{"compound": "Hf₂Ru₃Sb₂", "space_group": "R3m", "system": "at 600 K", "method": "r2SCAN", "κ_L [W/m·K]": 5.0, "lattice thermal conductivity without isotope scattering [W/m·K]": 5.1, "κ_ph with boundary scattering for 100 nm grains [W/m·K]": 3.8, "thermal diffusivity of the lattice [mm²/s]": 2.2, "volumetric heat capacity at constant volume [MJ/(m³ K)]": 2.26, "heat-capacity-weighted anharmonic phonon linewidth as a percentage of frequency": 1.0}
{"compound": "GeSe", "space_group": "R3̄m", "system": "holes", "method": "r2SCAN+SOC", "remark": "The undoped crystal's own electrons and holes change the coefficient by 10 μV/K or more up to 10¹⁹ per cm³ at 300 K, up to 10²⁰ at 600 K and up to 10²⁰ at 900 K, and the second set's often at heavier doping and lower temperature too. Those values, of which some even have their sign reversed, hang on the gap, and on giving electrons and holes the same relaxation time. r2SCAN usually makes a gap too narrow. HSE06 gives these bands a gap of 0.19 eV", "max. power factor/τ (T = 300 K) [×10¹⁰ W/(m K² s)]": 4.3, "max. power factor/τ (T = 600 K) [×10¹⁰ W/(m K² s)]": 9.9, "max. power factor/τ (T = 900 K) [×10¹⁰ W/(m K² s)]": 18}
{"compound": "NbVO4", "space_group": "P2/c", "system": "at 600 K", "method": "r2SCAN+U", "frequency at 50% cumulative lattice thermal conductivity for 100 nm grains [cm-1]": 115, "frequency at 90% cumulative lattice thermal conductivity for 100 nm grains [cm-1]": 326}
{"compound": "VRhAs", "space_group": "Pnma", "system": "at 300 K", "method": "r2SCAN", "frequency at 50% cumulative lattice thermal conductivity for 100 nm grains [cm-1]": 89, "frequency at 90% cumulative lattice thermal conductivity for 100 nm grains [cm-1]": 182}
{"compound": "Ca5Al6O14", "space_group": "Cmc21", "method": "r2SCAN", "remark": "signs depend on the cell's orientation", "piezoelectric charge coefficient d15 [pC/N]": -6.7, "piezoelectric charge coefficient d24 [pC/N]": -0.7, "piezoelectric charge coefficient d31 [pC/N]": 0.6, "piezoelectric charge coefficient d32 [pC/N]": -0.7, "piezoelectric charge coefficient d33 [pC/N]": -0.2}
{"compound": "HfTi2Ni3PdAs4", "space_group": "Pm", "method": "r2SCAN+SOC", "remark": "The undoped crystal's own electrons and holes change the coefficient by 10 μV/K or more up to 10²⁰ per cm³ at 300 K, up to 10²¹ at 600 K and up to 10²¹ at 900 K, and the second set's often at heavier doping and lower temperature too. Those values, of which some even have their sign reversed, hang on the overlap, and on giving electrons and holes the same relaxation time. r2SCAN can close a real gap. HSE06 gives these bands no gap", "n_i at 300 K [per cm³]": 1.9e+20, "n_i at 600 K [per cm³]": 4e+20, "n_i at 900 K [per cm³]": 7.1e+20}
{"compound": "PtS₂", "space_group": "R3̄m", "system": "holes", "method": "HSE06+SOC", "max. power factor/τ (T = 300 K) [×10¹⁰ W/(m K² s)]": 18, "max. power factor/τ (T = 600 K) [×10¹⁰ W/(m K² s)]": 31, "max. power factor/τ (T = 900 K) [×10¹⁰ W/(m K² s)]": 43}
{"compound": "ZnIn₂Te₄", "space_group": "I4̄", "method": "r2SCAN+SOC", "Seebeck coefficient S_a of the undoped material at 600 K [uV/K]": -494, "Seebeck coefficient S_a of the undoped material at 900 K [uV/K]": -298, "thermopower S (undoped, c direction, 600 K) [uV/K]": -270, "thermopower S (undoped, c direction, 900 K) [uV/K]": -31}
{"compound": "MgZrRh₄Zn₂", "space_group": "P4/mmm", "method": "r2SCAN", "ω_p (E ∥ a) [eV]": 4.8, "ħω_p,c [eV]": 4.8}
{"compound": "AgCuZnGeTe₄", "space_group": "I4̄", "method": "r2SCAN+rVV10", "F_vib(50 K) [meV per atom]": 21, "F_vib(100 K) [meV per atom]": 14, "F_vib(200 K) [meV per atom]": -13, "F_vib(298 K) [meV per atom]": -52, "F_vib(600 K) [meV per atom]": -215, "F_vib(1000 K) [meV per atom]": -491}
{"compound": "Ba₂Mg₃H₁₀", "space_group": "C2/m", "system": "holes", "method": "r2SCAN+SOC", "Seebeck coefficient at 900 K and a carrier concentration of 1e+18 cm⁻³ [uV/K]": 759, "Seebeck coefficient at 900 K and a carrier concentration of 1e+19 cm⁻³ [uV/K]": 561, "Seebeck coefficient at 900 K and a carrier concentration of 1e+20 cm⁻³ [uV/K]": 362, "Seebeck coefficient at 900 K and a carrier concentration of 1e+21 cm⁻³ [uV/K]": 162}
{"compound": "SiO₂", "space_group": "C222₁", "experiment": "SiO2 (amorphous): electronic permittivity = 2.098 (extrapolated from visible refractive index, refractive index dispersion)", "method": "r2SCAN", "Raman shift of the strongest line [cm-1]": 215, "percentage of the total Raman spectral area in the strongest line": 36, "scattering efficiency of the strongest Raman line [×10⁻⁹ per cm per sr]": 21, "combined scattering efficiency of all Raman-active modes [×10⁻⁹ per cm per sr]": 59, "directionally averaged high-frequency permittivity": 2.15}
{"compound": "pyrochlore Ca₂Sb₂O₇", "system": "holes", "method": "HSE06+SOC", "Seebeck coefficient at 900 K and a carrier concentration of 1e+18 cm⁻³ [uV/K]": 822, "Seebeck coefficient at 900 K and a carrier concentration of 1e+19 cm⁻³ [uV/K]": 639, "Seebeck coefficient at 900 K and a carrier concentration of 1e+20 cm⁻³ [uV/K]": 441, "Seebeck coefficient at 900 K and a carrier concentration of 1e+21 cm⁻³ [uV/K]": 241}
{"compound": "Pb₄Cu(SO₄)₂(OH)₆", "space_group": "P1̄", "method": "r2SCAN", "isochoric specific heat capacity (298 K) [J/g·K]": 0.367}
{"compound": "HgZn3Se4", "space_group": "Pmn21", "method": "r2SCAN and r2SCAN+rVV10", "highest longitudinal-optic (LO) polar mode frequency [cm-1]": 244}
{"compound": "BeZnSi₂As₄", "space_group": "I4̄", "system": "at 600 K", "method": "r2SCAN", "frequency at 50% cumulative lattice thermal conductivity [cm-1]": 57, "frequency at 90% cumulative lattice thermal conductivity [cm-1]": 115}